## amorphous SiO2 film surface with an areal OH density of 4.1/nm², reaction O-H* + Ru(EtCp)2 → O-Ru(EtCp)* + EtCpH (Ru(EtCp)2 = bis(ethylcyclopentadienyl)ruthenium) at a full inhibitor layer of butyl(dimethylamino)dimethylsilane (bound by SiMe2(nBu)(NMe2) + H* → SiC6H15* + C2H7N; 2.1 per nm²), 1.45 nm² cell, gas at 10 Pa
transition-state theory on rev-vdW-DF2//r²SCAN+rVV10 results
remark: not checked against measurements; an unconfirmed saddle; one patch of a glass that a learned potential made; the separated products may be too high; the slab has a lower form; with estimated vibrations
log10 of net reaction events per site per second at 150 °C, disregarding competing reactions: -27.7
log10 of net reaction events per site per second at 250 °C, disregarding competing reactions: -23.0
log10 of net reaction events per site per second at 350 °C, disregarding competing reactions: -19.8

## amorphous Si3N4 with 4.3 NH2 and 4.3 NH per nm², reaction [C5H7O2]* + Hf(NEtMe)4 → NEtMe* + [C5H7O2]Hf(NEtMe)3 (Hf(NEtMe)4 = tetrakis(ethylmethylamido)hafnium) at a full inhibitor layer of acetylacetone (enol) (bound by Hacac + NH2* → C5H7O2* + NH3; 3.4 per nm²), 1.16 nm² cell, gas at 10 Pa
transition-state theory on HSE06-D3(BJ)//r²SCAN+rVV10 results
remark: not checked against measurements; from a constrained structure, not a true saddle; its edge-sharing tetrahedra may be unusually reactive; one patch of a glass that a learned potential made; other bonds change too; the final products' energy is unknown; the slab has a lower form; with estimated vibrations
log10 of net reaction events per site per second at 150 °C, disregarding competing reactions: -70.8
log10 of net reaction events per site per second at 250 °C, disregarding competing reactions: -58.2
log10 of net reaction events per site per second at 350 °C, disregarding competing reactions: -49.7